formula  symmetry  method  result
Pd12La4As  Im-3m, No. 229  r2SCAN  permittivity at 633 nm (ε1) 8.2; permittivity at 633 nm (ε2) 15
Os2SrRb2O7  I4/mmm, No. 139  r2SCAN  magnetic moment 0.00 μB/atom
NaCl3  Pm-3n, No. 223  r2SCAN  field gradient Vzz (Na) 0.00 ×10²¹ V/m²; field gradient Vzz (Cl) 39.0 ×10²¹ V/m²; field gradient's asymmetry (Cl) 0.00; quadrupole coupling size (Cl) 77.0 MHz; highest NQR line (Cl) 38.5 MHz
Rh6TiSc5  Cmmm, No. 65  r2SCAN  elastic constant (C44) 57.7 GPa; elastic constant (C55) 58.1 GPa; elastic constant (C66) 40.4 GPa